Computed values

[r2SCAN] Ba2CuSi2O7 (P-421m): elastic constant (C11) = 166 GPa, elastic constant (C12) = 77.3 GPa, elastic constant (C13) = 62.5 GPa, elastic constant (C33) = 120 GPa, elastic constant (C44) = 39.3 GPa, elastic constant (C66) = 56.1 GPa
[r2SCAN] Ni3Sn-type UPt3: elastic constant (C11) = 280 GPa, elastic constant (C12) = 162 GPa, elastic constant (C13) = 179 GPa, elastic constant (C33) = 245 GPa, elastic constant (C44) = 32.7 GPa; vs observed: C11 = 309.3 GPa (hexagonal, single crystal, 300 K, pulse echo), C12 = 144 GPa (hexagonal, single crystal, 300 K, resonant ultrasound spectroscopy), C13 = 170 GPa (hexagonal, single crystal, 300 K, pulse echo), C33 = 289.1 GPa (hexagonal, single crystal, 300 K, pulse echo), C44 = 37.4 GPa (hexagonal, single crystal, 300 K, pulse echo)
[r2SCAN] Sc3Ge2 (P4/mbm): elastic constant (C11) = 193 GPa, elastic constant (C12) = 45.0 GPa, elastic constant (C13) = 50.3 GPa, elastic constant (C33) = 153 GPa, elastic constant (C44) = 72.5 GPa, elastic constant (C66) = 29.4 GPa
[r2SCAN] Sc3ZnO (P63/m): elastic constant (C11) = 188 GPa, elastic constant (C12) = 59.6 GPa, elastic constant (C13) = 39.0 GPa, elastic constant (C33) = 198 GPa, elastic constant (C44) = 37.3 GPa
[r²SCAN+rVV10] Ba2GaSe4 (P21/c): elastic constant (C46) = -1.4 GPa
[r²SCAN+U] Fe4As5O13 (P-1): elastic constant (C44) = 34.5 GPa, elastic constant (C55) = 27.7 GPa, elastic constant (C66) = 33.6 GPa, elastic constant (C14) = -7.9 GPa, elastic constant (C15) = -5.0 GPa, elastic constant (C16) = 10.1 GPa
[r2SCAN] PtAsP (P21/c): elastic constant (C46) = -23.2 GPa
[r²SCAN+rVV10] ordered HfTe1.5S0.5 (C2/m): elastic constant (C46) = -14.6 GPa